r²SCAN run on CaAg3Zn in I4mm finished: ħω_p = 5.77 eV, rms band velocity at the Fermi level = 8.32 ×10⁵ m/s, ρλ = 13.5 ×10⁻¹⁶ Ω m², plasma frequency along the direction where it is lowest = 5.53 eV, largest intraband plasma frequency = 6.23 eV, resistivity–mean free path product along the best axis = 11.9 ×10⁻¹⁶ Ω m²
r²SCAN run on Ag3Zn2Al3 in P-1 finished: ħω_p = 6.92 eV, rms band velocity at the Fermi level = 10.4 ×10⁵ m/s, ρλ = 11.4 ×10⁻¹⁶ Ω m², plasma frequency along the direction where it is lowest = 6.22 eV, largest intraband plasma frequency = 7.41 eV, resistivity–mean free path product along the best axis = 10.0 ×10⁻¹⁶ Ω m²